First-principles data

Hf2PdZn in Fm-3m by GGA-PBEsol (remark: without LO-TO splitting) → highest zone-center phonon 160 cm⁻¹
triclinic CuWO4, under biaxial strain of -1.2% in the (001) plane by WC → density of states within about 0.4 eV of the Fermi level 0.392 states/eV per atom
ScNi2Si3 in I4/mmm by WC → computed band gap 0.00 eV
HfCrRuAl in F-43m by GGA-PBEsol → formation energy -0.41 eV per atom
MgZn3Se4 in P-43m, at the lattice parameters of MgZn3Po4 by r2SCAN+SOC → hole mass (harmonic mean over directions) 0.228 m_e
Hf2VS2Se4 in Cm by PBEsol+DMFT → largest lasting moment of a d shell in the paramagnet 1.171 μB, largest instantaneous moment of a d shell 2.016 μB, mass enhancement of the quasiparticles 1.908
C6H2Cl2O4 in P21/c, -2% biaxial strain in the (001) plane by rVV10 → hole mass (harmonic mean over directions) 2.750 m_e, energy relative to the unstrained cell 1.106 meV/atom, mean in-plane stress, positive in tension -0.779 GPa
Hf4Ir3RhPt4Zn4 in P-43m by vdW-DF-cx (remark: doubtful: it includes the strain energy of another functional's geometry) → formation energy -0.82 eV per atom
Hg2ZnSeTe2 in P3m1, external pressure of 6 GPa by r²SCAN → lattice constant a 4.262 Å, lattice constant c 10.70 Å, density 7.898 g/cm³, mean distance to the nearest neighbour 2.596 Å, shortest distance from Hg to its first shell of neighbours 2.581 Å, longest distance from Hg to its first shell of neighbours 2.723 Å
LaErCu2Si2 in P-3m1 by HISS → magnetic moment 0.51 μB per atom
Nd2MnRePb2 in P-4m2 by PET-OMat-S (machine-learned potential) → formation energy 0.03 eV per atom
Cd3SbBr3 in Pm by HSE06 → electron effective mass 0.19 electron masses
C6H12N2PdS4 in P-1 by rVV10 → volume 11.1 Å³ per atom
Pb2ZrTiO6 in Pmm2, under biaxial strain of +1.5% in the (001) plane by GGA-PBEsol (remark: without LO-TO splitting) → highest zone-center phonon 688 cm⁻¹
HfPbO4 in Cmmm, on the lattice of HfSnO4 by DD-PBE0 → computed band gap 3.47 eV
CoPd4Zn in P4/mmm, external pressure of 3 GPa by GGA-PBEsol → lattice constant a 2.741 Å, lattice constant c 10.74 Å, density 11.32 g/cm³, mean distance to the nearest neighbour 2.575 Å, shortest distance from Co to its first shell of neighbours 2.561 Å, longest distance from Co to its first shell of neighbours 2.741 Å
TiOCl in Pmmn, -0.75% [010] uniaxial strain by rev-vdW-DF2 (remark: doubtful: the average over energy may be far from the value at the Fermi level itself, and can even change the other way) → density of states within about 0.2 eV of the Fermi level 0.514 states/eV per atom
CdSnBr6 in P-3 by MACE-MPA-0 (machine-learned potential) → volume 34.6 Å³ per atom
C7H9N in Fdd2 by DD-r2SCANH → computed band gap 7.17 eV
Sr2Ca2AsBiO in I4mm, -1.5% biaxial strain in the (110) plane by r²SCAN (remark: doubtful) → extinction coefficient at 589 nm 0.219
Sr2Au2Bi in Immm by HSE06 → computed band gap 0.00 eV
Os2Rh5Cu in I4/mmm, at the lattice parameters of Fe2Rh5Cu by GGA-PBEsol → mean distance to the nearest neighbour 2.621 Å, mean distance from the Os site to its 12 nearest neighbours 2.632 Å
CsVN2 in Fd-3m by HSE06 → volume 17.7 Å³ per atom
Pd7PbP2 in I4/mmm, under biaxial strain of +1.2% in the (001) plane by MS-B86bl (remark: doubtful) → density of states within about 0.2 eV of the Fermi level 0.443 states/eV per atom
VMnFeGa in F-43m by PET-OMat-S (machine-learned potential) → bulk modulus 193 GPa
SnBi2HfO6 in R3 by GGA-PBEsol → elastic constant C13 45.04 GPa, elastic constant C33 58.95 GPa, elastic constant C44 23.11 GPa, Poisson's ratio (Hill average) 0.392, longitudinal speed of sound in a polycrystal 3.323 km/s, transverse speed of sound in a polycrystal 1.401 km/s
Ga7AlTe2Se6 in P3m1, -2% [1-100] uniaxial strain by r2SCAN+D3(BJ) → volume 25.6 Å³ per atom
GaAlPAs in P3m1, under biaxial strain of -1.5% in the (0001) plane by LDA (VWN) → electron effective mass 0.25 electron masses
Eu3Sn2Se2Te3 in C2/m, at the lattice parameters of Cd3Sn2Se2Te3 by r²SCAN → magnetic moment 2.10 μB per atom
CuTi in Pm-3m, at the lattice parameters of CuHf by PET-OMat-S (machine-learned potential) → bulk modulus 69 GPa
BaBiCuS3 in Cmcm by r²SCAN → computed band gap 1.78 eV
Y3In2N5 in Immm by rSCAN (remark: doubtful) → hole mass (harmonic mean over directions) 0.494 m_e